compound	space group	system	theory	remark	isotropic part of the manganese-55 hyperfine interaction [MHz]	dipolar part T of the ⁵⁵Mn hyperfine interaction (A∥ = a_iso + 2T) [MHz]
tetragonal strontium titanium oxide	I4/mcm, tetragonal	point defect Mn(Ti), charge -2, spin 5/2, about Ci symmetry, nucleus: Mn with 6 O at 2.08 to 2.09 Å, part of the defect and with the most spin	r²SCAN on HSE06 geometries	transition-metal guests' couplings missed their lab check; some of the distortion may be the host's own; the orbital term is left out, and may be large	-127	0.60